Ca6ZrO8 in Fm-3m, No. 225 was studied in PET-OMat-S (machine-learned potential), where its Hill shear modulus equals 62.32 GPa, its Young's modulus E in the Hill approximation equals 153.1 GPa, its c11 equals 172.9 GPa, its c12 equals 54.18 GPa, its c44 equals 64.39 GPa and its VRH Poisson's ratio equals 0.228. Within r2SCAN, Mg4RhAu in P4/mmm is found to have a wavenumber of the lowest-lying optical phonon at the Brillouin zone centre (negative if imaginary) of 54.12 cm⁻¹. InAl4P2Sb3 in Cm, No. 8 was studied in PBEsol, where its volume per atom equals 26.1 Å^3/atom. LaAuGa6 in P4/mmm, No. 123 (P = 5 GPa) was studied in HSE06 (remark: without LO-TO splitting), where its maximum zone-center phonon frequency (no LO-TO splitting) equals 278 cm⁻¹. Within PBEsol, Bi2Sb4As3Se3 in P-1 is found to have a mean separation ⟨d⟩ between antimony and its 6 closest neighbors of 2.926 angstrom. Within r2SCAN, AgGeSiAsP2 in P1, No. 1 is found to have a vL (polycrystal) of 5.194 km/s, a S-wave velocity of the polycrystalline material of 2.694 km/s and a Debye temperature derived from elastic moduli of 325.4 K. Cd2CuInS4 in I-42m, No. 121 was studied in PBEsol, where its bulk modulus K equals 68 GPa. YScV2O8 in I-4 (-1.5% biaxial strain in the (001) plane) was studied in PBEsol, where its wavenumber of the lowest-lying optical phonon at the Brillouin zone centre (negative if imaginary) equals 146.0 cm⁻¹, its mean high-frequency relative permittivity equals 5.596, its orientationally averaged refractive index in the long-wavelength limit equals 2.365 and its linear birefringence (e-ray index minus o-ray index) equals -0.130. Mg2NbO3 in C2/m was studied in PBEsol, where its volume per atom equals 9.6 Å^3/atom. Within PBEsol, HgSbP in P3m1, No. 156 is found to have an a of 3.834 angstrom, a cell parameter along the c axis of 5.455 angstrom, a ρ of 8.448 g/cc and a mean nearest-neighbour (NN) spacing of 2.724 angstrom. Pd2CuSn2 in P-3m1, No. 164 was studied in BEEF-vdW, where its average DOS within approximately ±0.2 eV of the Fermi level equals 0.277 states/eV per atom. Within SevenNet-l3i5 (machine-learned potential), Zr5NbN6 in P-6m2 is found to have a c44 of 119.1 GPa, a VRH Poisson's ratio of 0.280, a vL (polycrystal) of 7.588 km/s, a S-wave velocity of the polycrystalline material of 4.195 km/s and a Debye temperature derived from elastic moduli of 607.0 K.